DFT results

Mg-Zn-Ga compound Mg2Zn3Ga4 [Fmmm], In substituting for Ga (InGa), substituted fraction x = 1/16 by DFT (PBEsol) => energy of substitution 0.18 eV
In5GaAs5Sb [Cm], S substituting for As (site 1 of 5), 1 in 15 by r²SCAN+SOC (remark: doubtful: it includes the strain energy of another functional's geometry) => energy of substitution -0.04 eV
hafnium selenide (HfSe3) [P2_1/m], Mg substituting for Hf (MgHf), substituted fraction x = 1/8 by r²SCAN+rVV10 (remark: doubtful) => energy of substitution 3.40 eV
titanium tin selenide (TiSnSe4) [P-1], In substituting for Sn (InSn), substituted fraction x = 1/4 by r²SCAN+D3(BJ) => energy of substitution 0.10 eV
Ga3AlTeSe3 [P3m1], Br substituting for Te (BrTe) (next to 3 Al), substituted fraction x = 1/6 by mBEEF (remark: doubtful: it includes the strain energy of another functional's geometry) => energy of substitution 0.99 eV
calcium titanium oxide (CaTi2O4) [Cmcm], Y substituting for Ca (YCa), substituted fraction x = 1/6 by vdW-DF-C09 (remark: doubtful: it includes the strain energy of another functional's geometry) => energy of substitution 0.14 eV
CsAgTeS3 [P2_1/c], Mg substituting for Ag (MgAg), substituted fraction x = 1/4 by DFT-LDA (remark: doubtful: it includes the strain energy of another functional's geometry) => energy of substitution -1.98 eV
potassium zinc antimonide (KZnSb) [P-6m2], Li substituting for Zn (LiZn), substituted fraction x = 1/8 by DFT (PBEsol) => energy of substitution -0.04 eV
aluminum nitride (AlN) [Fm-3m], B substituting for Al (BAl), substituted fraction x = 1/16 by DFT (PBEsol) => energy of substitution 3.25 eV
In8PAs3Sb4 [Pmm2], Si substituting for In (site 8 of 8), 1 in 16 by DFT (PBEsol) (remark: doubtful) => energy of substitution 0.96 eV
Ti2TlC MAX phase, B substituting for C (BC), substituted fraction x = 1/8 by DFT (PBEsol) => energy of substitution 1.25 eV
NbFeRh6 [P4/mmm], Ni substituting for Fe, 1 in 4 by MACE-MPA-0 (machine-learned potential) => energy of substitution 0.38 eV
thorium phosphide (Th3P4) [I-43d], Se substituting for P (SeP), substituted fraction x = 1/16 by MS2 (remark: doubtful: it includes the strain energy of another functional's geometry) => energy of substitution -0.56 eV
barium vanadium phosphide (BaV2P2) [I4/mmm], As substituting for P (As_P), substituted fraction x = 1/10 by HSE06 hybrid DFT (remark: doubtful: it includes the strain energy of another functional's geometry) => energy of substitution 0.43 eV
Ca-Pd-Bi compound CaPd6Bi [P4/mmm], Eu substituting for Ca (EuCa), substituted fraction x = 1/4 by PET-OMat-S (machine-learned potential) => energy of substitution -0.13 eV
indium gallium aluminum antimonide (InGa5AlSb7) [Cm], Sn substituting for Sb (SnSb) (site 4 of 7), substituted fraction x = 1/21 by DFT (PBEsol) (remark: doubtful) => energy of substitution 0.45 eV
D88 Ti5Si3, Pb substituting for Ti (PbTi) (8-fold site), substituted fraction x = 1/30 by PET-MAD-S 1.6 (machine-learned potential) => energy of substitution 3.97 eV
Sr-Y-Zn-Ga compound SrYZn2Ga2 [C2/m], La substituting for Sr (LaSr), substituted fraction x = 1/4 by WC (remark: doubtful: it includes the strain energy of another functional's geometry) => energy of substitution -0.07 eV
Zr-In-Pb compound Zr5InPb3 [P6_3/mcm], Sc substituting for Zr (ScZr) (7-fold site), substituted fraction x = 1/20 by r²SCAN+SOC (remark: doubtful: it includes the strain energy of another functional's geometry) => energy of substitution -0.20 eV
YZr2N3 [I4/mmm], C substituting for N (next to 1 Y and 5 Zr), 1 in 15 by HSE06 hybrid DFT => energy of substitution 1.36 eV
W-Ir-Al compound W6IrAl [Pm-3], Sn substituting for Al (SnAl), substituted fraction x = 1/4 by PET-OMAD-S (machine-learned potential) => energy of substitution 1.60 eV
La-Ni-Ga compound La4NiGa3 [Pmm2], Zr substituting for La (ZrLa) (9-fold site), substituted fraction x = 1/16 by DFT (PBEsol) => energy of substitution 0.43 eV
Nb3Mo4 [R-3], Ta substituting for Nb, 1 in 12 by PET-OMat-S (machine-learned potential) => energy of substitution -0.17 eV
Fe5B2Si [I4/mcm], Mn substituting for Si, 1 in 4 by MACE-MPA-0 (machine-learned potential) => energy of substitution 1.84 eV
AlB2-type ZrB2, S substituting for B (SB), substituted fraction x = 1/16 by HSE06 hybrid DFT (remark: doubtful: it includes the strain energy of another functional's geometry) => energy of substitution 4.52 eV
lithium lanthanum iron oxide (LiLa2FeO6) [R-3], P substituting for Li (PLi), substituted fraction x = 1/4 by vdW-DF (remark: not the ground state; doubtful: it includes the strain energy of another functional's geometry) => energy of substitution -0.70 eV
AsS [C2/m], Sb substituting for S (SbS), substituted fraction x = 1/24 by rVV10 => energy of substitution 0.66 eV
2H-TaS2 [P63/mmc], Hf substituting for Ta, 1 in 8 by SevenNet-l3i5 (machine-learned potential) (remark: doubtful: it includes the strain energy of another functional's geometry) => energy of substitution -0.81 eV
Ni-Au-Sn compound Ni2AuSn4 [R-3m], In substituting for Au (InAu), substituted fraction x = 1/4 by r²SCAN+rVV10+SOC (remark: doubtful: it includes the strain energy of another functional's geometry) => energy of substitution 0.59 eV
kesterite-type Cu2ZnSnS4, Pt substituting for Zn (PtZn), substituted fraction x = 1/4 by DFT (PBEsol) => energy of substitution 2.01 eV
cadmium mercury zinc selenide (CdHgZn2Se4) [Pmm2], In substituting for Hg (InHg), substituted fraction x = 1/4 by r2SCAN meta-GGA => energy of substitution -0.03 eV
inverse Heusler Fe2CoGe, Ru substituting for Fe (RuFe) (next to 4 Co and 4 Fe), substituted fraction x = 1/16 by PET-OMat-S (machine-learned potential) => energy of substitution 1.14 eV